When a (0001) film of TaCo2Ni (about 12 Å thick (on the ordered crystal's own axes)) is calculated with r2SCAN meta-GGA, the work function is 5.04 eV.
When ZnAu2PtSc4(11-20) (space group R-3m) (9.4 Å film) is calculated with r²SCAN+SOC, the work function is 3.69 eV.
When SnVNbTi(110) (space group F-43m) (6.8 Å film) is calculated with r2SCAN meta-GGA (remark: doubtful), the work function is 4.38 eV.
We ran r²SCAN+D3(BJ)-ATM on IrMo(110) (space group P4/mmm) (9.7 Å film) and found that its work function is 4.64 eV.
We ran r2SCAN meta-GGA on CuLaGe2(001) (space group Cmcm) (6.3 Å film) and found that its work function is 4.06 eV.
When a (110) slab of BiTaTi2 (about 12 Å thick, with Sb for the outermost Bi) is calculated with SOGGA, the work function is 4.24 eV.
We ran HISS on Zn2AgLa(110) (space group Fm-3m) (7.2 Å film) and found that its work function is 3.34 eV.
When SnPd2Mn(110) (space group Fm-3m) (6.7 Å film) is calculated with DFT (PBEsol), the work function is 4.60 eV.
When a (100) slab of ZnCu2Au (about 8 Å thick) is calculated with DFT (PBEsol), the work function is 4.66 eV.
We ran r2SCAN meta-GGA on Rh3Cr(100) (space group I4/mmm) (7.5 Å film) (remark: doubtful) and found that its work function is 4.82 eV.
We ran r2SCAN meta-GGA on InPdTiZr(110) (space group P4mm) (10.6 Å film) and found that its work function is 4.05 eV.
We ran HSE06 hybrid DFT on Zn2Cu4Y3(110) (space group C2/m) (3.9 Å film) and found that its work function is 2.90 eV.
We ran BEEF-vdW on W5Ta(100) (space group C2/m) (19.0 Å film) and found that its work function is 4.43 eV.
When NaCl-type scandium monoselenide(110) (21.0 Å film) is calculated with HISS, the work function is 3.00 eV.
When Y3PSb2(100) (space group I4/mmm) (8.4 Å film) is calculated with DFT (PBEsol), the work function is 3.81 eV.
When Ru2USi2(100) (space group I4/mmm) (6.2 Å film) is calculated with DFT-LDA (remark: not the ground state), the work function is 4.51 eV.